DFT results

At the r2SCAN with HSE06 band edges level, a N-on-S antisite defect (N(S)) in Hf2N2S (space group P-3m1, no. 164) (at the allowed chemical potentials that minimize its formation energy) shows an E_form (EF at midgap) of 2.29 eV.
According to r2SCAN with HSE06 band edges, an In-on-Cu antisite defect (In(Cu)) in Cu2InBSe4 (space group I-4, no. 82) (Wyckoff site 2c, atomic coordinates 0, 0.5, 0.25) has a transition level ε(+2/+1) measured from the VBM of 1.00 eV, a transition level ε(+2/+1) measured down from the CBM of 0.71 eV, a transition level ε(+1/0) measured from the VBM of 1.02 eV and a transition level ε(+1/0) measured down from the CBM of 0.70 eV.
At the HSE06 level, the (100) surface of LiAlSiO4·H2O (space group Pna21) (ending in O over H2O, from the bulk band edges) shows a valence band maximum below the vacuum level of 8.23 eV.
According to HSE06, the complex formed by an Al-site vacancy and substitutional Zn on the Al site (V(Al)–Zn(Al)) in sapphire (aluminum(III) oxide) (remark: Zn_Al–v_Al can rearrange into a lower defect) has a transition level ε(-1/-2) measured from the VBM of 1.82 eV, a transition level ε(-1/-2) measured down from the CBM of 6.28 eV, a transition level ε(-2/-3) measured from the VBM of 1.97 eV and a transition level ε(-2/-3) measured down from the CBM of 6.13 eV.
According to r2SCAN, the (011) surface of HfZr2IrAu2Al3 (space group Amm2) (ending in Zr over Au and, on the other side, ending in Hf over Au) has an averaged surface energy E_surf of 1.95 J m-2 and a mean tensile surface stress τ (in-plane average) of 0.9 N/m.
At the HSE06 level, the (10-10) surface plane of lanthanum carbonate fluoride (space group P-62m, no. 189) (terminated by O over C, from the bulk band edges) shows a valence band maximum below the vacuum level of 7.08 eV.
According to r2SCAN, copper sesquioxide (space group R-3c, no. 167) has a formation enthalpy of -0.56 eV per atom.
According to r2SCAN, the (001) surface plane of Pd2US4 (space group I41/a, no. 88) (terminated by a half layer of Pd over 2 S) has an out-of-plane displacement of outer palladium atoms (positive away from the slab centre) of -1.20 angstrom.
At the r2SCAN with HSE06 band edges level, substitutional Cr on the Hf site (Cr(Hf)) in CaBi2HfO6 (space group R3, no. 146) shows an emission FWHM at 300 K for electron capture in charge state 0 of 0.69 eV.
At the r2SCAN+rVV10 with HSE06 band edges level, substitutional Se on the S site (Se(S)) in Ge2P2S6 (space group Pc, no. 7) (at (0.2, 0.07, 0.34) on Wyckoff site 2a, growth optimized to form this defect) (remark: further charges may be stable) shows an E_form (EF at midgap) of 0.06 eV.
According to r2SCAN, the (100) surface plane of Zr2V2C3 (space group C2/m, no. 12) (terminated by Zr over V) has a workfunction of 4.35 eV.
At the r2SCAN level, the (001) surface plane of TiCu2 (space group Cmcm, no. 63) (terminated by TiCu2 over TiCu2) shows an out-of-plane displacement of outer titanium atoms (positive away from the slab centre) of 0.03 angstrom and an out-of-plane displacement of outer copper atoms (positive away from the slab centre) of -0.06 angstrom.
According to r2SCAN+rVV10, AlSb2S4Br (space group C2/m) has a theoretical spin-orbit-corrected direct band-gap energy of 1.63 eV.
According to r2SCAN with HSE06 band edges, P on Si's site in LiGaSi2O6 (space group C2/c) (remark: The perfect crystal gains by a distortion that a defect or a carrier set off in another calculation, so it is probably unstable at 0 K, and these numbers are for the undistorted form) has a transition level ε(+1/0) measured from the VBM of 5.47 eV and a transition level ε(+1/0) measured down from the CBM of 1.05 eV.
According to r2SCAN, the (100) surface plane of BaHf2O5 (space group C2/m, no. 12) (terminated by O over BaO, from the bulk band edges) has a valence band maximum below the vacuum level of 6.69 eV.
According to HSE06, Zn on Ga's site next to a vacancy of Sb in zinc-blende GaSb (space group F-43m) has a transition level ε(+2/0) measured from the VBM of 0.10 eV and a transition level ε(+2/0) measured down from the CBM of 0.65 eV.
According to r2SCAN, the (101) surface plane of calcium molybdenum oxide (space group I41/amd, no. 141) (terminated by O over Mo, O and 2 O) has an out-of-plane displacement of outer oxygen atoms (positive away from the slab centre) of -0.08 angstrom.
At the r2SCAN+rVV10 level, manganese thiophosphate (space group P-31m, no. 162) shows a formation enthalpy of -0.67 eV per atom.
At the r2SCAN+rVV10 with HSE06 band edges level, substitutional Br on the Se site (Br(Se)) in B1 barium monoselenide shows a transition level ε(+1/0) measured from the VBM of 2.77 eV and a transition level ε(+1/0) measured down from the CBM of 0.04 eV.
At the CCSD(T) embedded in RPA+ level, Cl migration by the interstitial mechanism in InP (zinc-blende, charge +1) (remark: not checked against measurements) shows a migration energy for three-dimensional diffusion of 1.26 eV.
At the r2SCAN with HSE06 band edges level, Li on Sr's site in Sr3(BO3)P (space group P63/mmc) (site 4f at 1/3 2/3 0.6, in the growth that favours it most) (remark: further charges may be stable) shows a formation energy E_f of the defect with charge 0 for a Fermi level at the top of the valence band of 1.34 eV and a formation energy E_f of the defect with charge -1 for a Fermi level at the top of the valence band of 2.12 eV.
According to r2SCAN, Ti8GaC4 (space group I4/m, no. 87) has a formation enthalpy of -0.76 eV per atom.
According to r2SCAN with HSE06 band edges, substitutional Li on the Zn site (Li(Zn)) in SrZn2O3 (space group Immm, no. 71) (at the allowed chemical potentials that minimize its formation energy) (remark: further charges may be stable) has a formation energy E_f of the defect with charge +1 for a Fermi level at the top of the valence band of 1.04 eV and a formation energy E_f of the defect with charge -1 for a Fermi level at the top of the valence band of 1.23 eV.
According to r2SCAN, the (001) surface plane of Sr2CuO2(CO3) (space group I4/m, no. 87) (terminated by a half layer of O over a half layer of O4C4, a half layer of O and Sr) has a specific surface energy of 0.70 J m-2.